First-principles data

formula	symmetry	theory	reflectance (450 nm) [%]	reflectance (550 nm) [%]	reflectance (633 nm) [%]	reflectance (650 nm) [%]
Ag4 In3 Sr2 Zn1	P-4m2	DFT (r2SCAN)	68	77	76	77
Y3ZrP4	Cmmm	DFT (r2SCAN)	39	38	35	34
Mo2 Ta3 W3	Immm	DFT (r2SCAN)	55	56	59	60
Ba1 Mg1 Sn3	I4mm	DFT (r2SCAN)	58	55	53	53
Ni8 Pd1	I4/mmm	DFT (r2SCAN)	68	72	74	74
Ca2 Ga4 Pt3 Rh1	P-4m2	DFT (r2SCAN)	56	63	65	65
La5Au	P4/mmm	DFT (r2SCAN)	67	62	63	64
Al4 Ga2 La1 Ni1	P4/mmm	DFT (r2SCAN)	53	51	51	51